Q: What does r²SCAN+rVV10 give for the band of the O-H stretch of hydrogen-bonded OH bonded to Si (the higher in wavenumber of 2 such; one mode per cell) at the reacting site before the step Zr-O-H* + HfCl4 → Zr-O-HfCl3* + HCl (earlier: ZrCl4 binds at O-H and loses Cl as HCl, then H2O replaces the grafted group's Cl with OH, releasing HCl (three times)) on (101) surface of α-cristobalite SiO2 with 4.9 Q³ silanols/nm² (A_cell = 1.6 nm²)?
A: The mean bond distance of the stretching bonds is 0.982 Å, the Cartesian force constant of the bonded pair projected onto the bond axis is 40.1 eV/Å² and the H···O hydrogen-bond length is 1.78 Å.

Task: estimate the r²SCAN+rVV10 result for CF4 on an a-HfO2 slab with a surface density of 6.7 F per nm² (associative (non-dissociative) adsorption at 0.84 nm⁻²) (remark: one small patch, and a learned potential made the glass; the surface is metastable, as it has a lower form).
Answer: Bader charge on the adsorbate (net, positive for electron loss) -0.02 e and adsorbate-induced shift of the vacuum level -0.22 eV